DFT results

r²SCAN+D3(BJ)-ATM gives MgTiZnGa in Pmmm a density of states N(E) averaged over approximately E_F ± 0.2 eV of 0.417 states/eV per atom and a Fermi-surface average of v_F of 4.671 10⁵ m/s.
BEEF-vdW gives Sc3Zn2Ga in P-3m1 a density of states N(E) averaged over approximately E_F ± 0.2 eV of 0.833 states/eV per atom.
PBEsol+D3(BJ) predicts that TlSnSe3 in P-31m has a density of states N(E) averaged over approximately E_F ± 0.2 eV of 0.172 states/eV per atom.
PBEsol+D3(BJ) predicts that SiSn in Cm (at 6 GPa) has a density of states N(E) averaged over approximately E_F ± 0.2 eV of 0.093 states/eV per atom.
MS-B86bl predicts that C15 NbCr2 (+0.8% uniaxial strain along [001]) has a density of states N(E) averaged over approximately E_F ± 0.2 eV of 1.067 states/eV per atom, a strain energy of 0.224 meV atom⁻¹ and a stress along the uniaxial loading direction (positive for tension) of 0.772 GPa.
DFT-r2SCAN predicts that Ir2PtCu2Al3 in Cmm2 has a density of states N(E) averaged over approximately E_F ± 0.2 eV of 0.317 states/eV per atom.
optB88-vdW gives NbW2S4Te2 in Cm (at 3 GPa) a density of states N(E) averaged over approximately E_F ± 0.2 eV of 0.422 states/eV per atom.
DFT-r2SCAN gives Pt3Cu in I4/mmm a density of states N(E) averaged over approximately E_F ± 0.2 eV of 1.199 states/eV per atom, a free-carrier plasma energy averaged over all directions of 5.037 eV, an intraband plasma energy for polarisation parallel to the basal plane of 5.298 eV, a c-axis Drude plasma frequency of 4.469 eV, a ρ × λ (directional average) of 7.664 10⁻¹⁶ Ω m² and a product of resistivity and electron mean free path in the ab plane of 6.930 10⁻¹⁶ Ω m².
DFT (LDA) gives Sc3Zn2In in P4/mmm a density of states N(E) averaged over approximately E_F ± 0.2 eV of 0.846 states/eV per atom.
optB88-vdW predicts that Nb2IrPt5 in I4/mmm (-2% uniaxial strain along [100]) has a density of states N(E) averaged over approximately E_F ± 0.2 eV of 0.958 states/eV per atom.
DFT-r2SCAN predicts that Ti2VMoN2 in Imm2 has a density of states N(E) averaged over approximately E_F ± 0.2 eV of 0.655 states/eV per atom.
LAK gives GePb5C2 in Pmm2 (remark: doubtful) a density of states N(E) averaged over approximately E_F ± 0.2 eV of 0.333 states/eV per atom.
DFT-PBEsol predicts that InAl2BSb4 in R3m has a density of states N(E) averaged over approximately E_F ± 0.2 eV of 0.071 states/eV per atom, an arithmetic mean of the Voigt and Reuss shear moduli of 27.07 GPa, an isotropic Young's modulus in the Voigt–Reuss–Hill (VRH) scheme of 69.83 GPa, a c11 of 88.56 GPa, a c12 of 37.47 GPa and a c13 of 32.63 GPa.
WC predicts that L21 TaCo2Ga (-3.6% biaxial strain in the (001) plane) has a density of states N(E) averaged over approximately E_F ± 0.2 eV of 0.694 states/eV per atom, a Fermi-surface average of v_F of 2.552 10⁵ m/s, a spin polarization near E_F of 14.58 % and a maximum atom-resolved spin moment of 0.688 μ_B.
DFT-r2SCAN gives Sr5Ga in P4/mmm a density of states N(E) averaged over approximately E_F ± 0.2 eV of 1.022 states/eV per atom, a free-carrier plasma energy averaged over all directions of 2.446 eV, an intraband plasma energy for polarisation parallel to the basal plane of 2.493 eV, a c-axis Drude plasma frequency of 2.347 eV, a ρ × λ (directional average) of 33.95 10⁻¹⁶ Ω m² and a product of resistivity and electron mean free path in the ab plane of 34.40 10⁻¹⁶ Ω m².
rVV10 gives MgFePt2 in P4/mmm (-0.5% biaxial strain in the (001) plane) a density of states N(E) averaged over approximately E_F ± 0.2 eV of 0.519 states/eV per atom, a Fermi-surface average of v_F of 5.076 10⁵ m/s, a spin polarization near E_F of -44.04 %, a maximum atom-resolved spin moment of 3.066 μ_B, a strain energy of 0.539 meV atom⁻¹ and a mean in-plane stress (negative in compression) of -1.052 GPa.